DFT results

Within transition-state theory on HSE06-D3(BJ)//r²SCAN+rVV10, the reaction Ru(tmm)(CO)3 → Ru(tmm)(CO)2* + CO (Ru(tmm)(CO)3 = tricarbonyl(trimethylenemethane)ruthenium) on OH-covered m-HfO<sub>2</sub>(-111) (terminal hydroxyls: 2.3 nm⁻², bridging hydroxyls: 2.3 nm⁻²) (cell footprint 1.31 nm², gas pressure set to 10 Pa) (remark: r2SCAN+rVV10 missed its lab check on sticking probabilities) is found to have a log10 of the net rate per site in s⁻¹ at 150 °C, for this reaction in the absence of competing ones of -8.9, a log10 of the net rate per site in s⁻¹ at 250 °C, for this reaction in the absence of competing ones of -7.4, a log10 of the net rate per site in s⁻¹ at 350 °C, for this reaction in the absence of competing ones of -6.3 and a log10 of the net rate per site in s⁻¹ at 450 °C, for this reaction in the absence of competing ones of -5.5. Within r²SCAN+rVV10, the reaction MoO2Cl2 → MoO2Cl* + Cl* at a full inhibitor layer of 1,2-ethanedithiol (bound by ethanedithiol → C2H5S2* + ½ H2; 3.4 per nm²) on pristine (100) surface of TiN (in-plane cell area 1.78 nm²) (remark: not checked against measurements; the inhibitors move aside, over an unknown barrier; the reference layer relaxed to a lower form) is found to have a reaction energy to the adsorbed products, relative to the separated reactants of -1.58 eV. The reaction [C6H5O]* + Hf(NMe2)4 → NMe2* + [C6H5O]Hf(NMe2)3 (Hf(NMe2)4 = tetrakis(dimethylamido)hafnium) at a full inhibitor layer of phenol (bound by phenol → C6H5O* + H*; 1.7 per nm²) on amorphous Si<sub>3</sub>N<sub>4</sub> surface with 4.3 NH<sub>2</sub> nm⁻² and 4.3 NH nm⁻² (in-plane cell area 1.16 nm²) was studied in ωB97M-V//r²SCAN+rVV10 (remark: not checked against measurements; from a constrained structure, not a true saddle; its edge-sharing tetrahedra may be unusually reactive; one patch of a glass that a learned potential made; the slab has a lower form), where its saddle-point energy relative to the isolated reactants equals 0.58 eV and its energy barrier with respect to the adsorbed state equals 1.82 eV. Within rev-vdW-DF2//r²SCAN+rVV10, the reaction C6H15O3Si* + H2 → Si(nPr)(OMe)3 + H* at a full inhibitor layer of trimethoxy(propyl)silane (bound by Si(nPr)(OMe)3 → SiC6H15O3* + ½ H2; 1.8 per nm²) on bare (111) face of platinum (in-plane cell area 1.67 nm²) (remark: r2SCAN+rVV10 missed its lab check on layers' densities and losses; the saddle may be that of another motion) is found to have an energy barrier with respect to the adsorbed state of 0.25 eV, a saddle-point energy relative to the isolated reactants of 0.21 eV and a largest E<sub>a</sub> from a path minimum of 0.66 eV.